Simulation summary

Crystal  Symmetry  Case  Method  Remark  Result
orthorhombic Lu1 Si1  No. 63  Lu–vacancy pair on the Si sublattice  GGA-PBEsol  the same calculation in r2SCAN missed its lab check on diffusion in compounds; a lower path may exist  migration barrier along b 3.97 eV; activation energy for diffusion along b (formation + migration), stoichiometric crystal at 300 °C 9.28 eV
dissociative electron capture by gaseous CHI3 to give CI3⁻ and atomic hydrogen  -  -  ωB97M-V//ωB97X-D3(BJ)  not checked against measurements  thermochemical threshold at 0 K 1.52 eV
bare Ru(0001)  -  tricarbonyl(1,3-cyclohexadiene)ruthenium adsorbed on a full inhibitor layer of butanal (bound by butanal → C4H7O* + ½ H2; 3.8 per nm²), less one molecule per cell,, 1.57 nm² cell  transition-state theory on r2SCAN+rVV10  not checked against measurements; it binds more strongly between the inhibitors; the inhibitors move aside, over an unknown barrier; with estimated vibrations  log10 of the rate constant for non-dissociative desorption in s⁻¹ at 150 °C 11.7
rutile-type TiO2  -  (101) film strained 25% of the way to the lattice of SnO2, space group P1, the ideal rutile cell's axes  GGA-PBEsol  the same calculation in r2SCAN+rVV10 missed its lab check; its symmetry isn't settled; r2SCAN+rVV10 missed a lab check of how strain shifts anatase's soft mode; undoped rutile TiO2 comes out much too soft  ω_soft (E ∥ a) 79 1/cm; soft TO mode frequency for E ∥ b 98 1/cm; c-axis soft-mode frequency 79 1/cm; a-axis soft-mode contribution normalized to the a-axis ionic dielectric constant 0.29; relative contribution of the soft mode to the lattice dielectric constant along b 0.17; ratio of the soft-mode dielectric strength to the ionic permittivity along c 0.78